Mn(SeO₃)₂ (space group P2₁/c) by r2SCAN+U -> rms displacement at 298 K (O, a) 0.094 Å, rms displacement at 298 K (O, b) 0.102 Å, rms displacement at 298 K (O, c) 0.099 Å
α-Ga₄GeO₈ (space group C2/m) by r²SCAN -> rms displacement at 298 K (O, a) 0.076 Å, rms displacement at 298 K (O, b) 0.064 Å, rms displacement at 298 K (O, c) 0.076 Å
Ag₂CuF₆ (space group P2₁/c) by r²SCAN -> rms displacement at 298 K (Ag, a) 0.110 Å, rms displacement at 298 K (Ag, b) 0.107 Å, rms displacement at 298 K (Ag, c) 0.097 Å, rms displacement at 298 K (Cu, a) 0.102 Å, rms displacement at 298 K (Cu, b) 0.098 Å, rms displacement at 298 K (Cu, c) 0.091 Å
Gd3CdAlS7 (space group P63) by r²SCAN -> rms displacement at 298 K (S, c) 0.091 Å, rms displacement at 298 K (S, perpendicular to c) 0.093 Å